Simulation summary

Q: What does r²SCAN+U give for monoclinic barium nickel palladium oxide Ba2NiPdO5 in P2/m, monoclinic?
A: The mass density is 6.34 g cm⁻³, the energy relative to competing phases is 69 meV/atom and the density of states at the Fermi level is 0.20 per eV per atom.

Q: What does r²SCAN+rVV10 give for hexagonal calcium scandium telluride CaScTe2 in P6_3/mmc, hexagonal (remark: the magnetic order is undecided)?
A: The maximum local moment m_max is 0.45 Bohr magnetons, the spontaneous magnetization is 0.08 T, the absolute spin polarisation at the Fermi level is 29 % and the energy of the lowest non-ferromagnetic order relative to the ferromagnetic state is 0.0 meV per magnetic atom.

Q: What does DFT-r2SCAN give for cubic lanthanum rhodium boride LaRhB in P2_13, cubic?
A: The volume is 17.8 Å^3/atom.

Task: estimate the DFT-r2SCAN result for trigonal calcium magnesium beryllium phosphide CaMgBe4P4 in P-3m1, trigonal.
Answer: bulk modulus K 89 GPa